Computed values

Bi1 Li2 Nb1 O6 in Amm2, uniaxially strained by -3% along [010] by DFT-PBE => energy difference ΔE with respect to the unstrained lattice 3.176 meV/atom, tension-positive uniaxial stress -2.195 GPa
cubic SrTiO3 in Pm-3m, +3% biaxial strain in the (001) plane by DFT-PBEsol (remark: doubtful) => energy difference ΔE with respect to the unstrained lattice 22.88 meV/atom
strontium stannate in Imma, uniaxial strain ∥ [100]: +2.4%, transverse dimensions constant by PET-OMat-S (machine-learned potential) => energy difference ΔE with respect to the unstrained lattice 5.747 meV/atom, tension-positive uniaxial stress 5.435 GPa
Ru2PS2Br in P21, +2.25% biaxial strain in the (001) plane by PET-MAD-S 1.6 (machine-learned potential) => energy difference ΔE with respect to the unstrained lattice 17.47 meV/atom, avg. in-plane stress (+ = tension) 7.208 GPa
chalcopyrite lithium indium telluride, (001) biaxial strain, ε = +4.5% by DFT-PBE => energy difference ΔE with respect to the unstrained lattice 9.601 meV/atom, avg. in-plane stress (+ = tension) 1.008 GPa
indium phosphide, ε_biax = +1% in the (001) plane, all other strains zero by GFN1-xTB (tight binding) => energy difference ΔE with respect to the unstrained lattice 2.381 meV/atom, avg. in-plane stress (+ = tension) 1.394 GPa
rock-salt rubidium chloride in Fm-3m, ε_biax = +3% in the (001) plane, all other strains zero by DFT-PBE => energy difference ΔE with respect to the unstrained lattice 6.852 meV/atom, avg. in-plane stress (+ = tension) 0.884 GPa
Cd5HgS6 in Cm, +1.5% biaxial strain in the (001) plane by DFT-PBEsol => energy difference ΔE with respect to the unstrained lattice 3.133 meV/atom, avg. in-plane stress (+ = tension) 1.477 GPa
Ga3 N8 V3 in P-6, (0001) biaxial strain, ε = -2% by PET-OMAD-S (machine-learned potential) => energy difference ΔE with respect to the unstrained lattice 8.221 meV/atom, avg. in-plane stress (+ = tension) -5.134 GPa
SnGe in R3m, +0.5% biaxial strain in the (0001) plane by PET-MAD-S 1.6 (machine-learned potential) => energy difference ΔE with respect to the unstrained lattice 0.453 meV/atom, avg. in-plane stress (+ = tension) 0.472 GPa
damiaoite (PtIn2), (001) biaxial strain, ε = +2% by PET-OMat-S (machine-learned potential) => energy difference ΔE with respect to the unstrained lattice 5.102 meV/atom, avg. in-plane stress (+ = tension) 1.832 GPa
aluminum chloride in C2/m, uniaxially strained by -1% along [010] by PET-OMAD-S+D3(BJ) (machine-learned potential) => energy difference ΔE with respect to the unstrained lattice 0.498 meV/atom, tension-positive uniaxial stress -0.749 GPa
S3 Se1 Sn2 in Cm, ε_biax = +2.4% in the (100) plane, all other strains zero by PBE+D3(BJ) => energy difference ΔE with respect to the unstrained lattice 11.65 meV/atom, avg. in-plane stress (+ = tension) 3.211 GPa
zirconium nitride in P63/mmc, uniaxially strained by -1% along [0001] by SevenNet-l3i5 (machine-learned potential) => energy difference ΔE with respect to the unstrained lattice 1.504 meV/atom, tension-positive uniaxial stress -3.934 GPa
As4 Mn4 Na1 Sc1 in C2/m, ε_biax = +2% in the (010) plane, all other strains zero by MACE-MPA-0 (machine-learned potential) => energy difference ΔE with respect to the unstrained lattice 5.545 meV/atom, avg. in-plane stress (+ = tension) 2.506 GPa
Ge5 Sn1 in C2/m, ε_biax = +1% in the (001) plane, all other strains zero by DFT (LDA) => energy difference ΔE with respect to the unstrained lattice 2.319 meV/atom, avg. in-plane stress (+ = tension) 1.522 GPa